Simulation summary

Sb₂Te₂S (#166), nitrogen-for-sulfur substitution (N_{S}), at the allowed chemical potentials that minimize its formation energy; r2SCAN+rVV10 with HSE06 band edges; charge-state 0 formation energy (E_F at the VB maximum): 2.79 eV; charge-state -1 formation energy (E_F at the VB maximum): 2.79 eV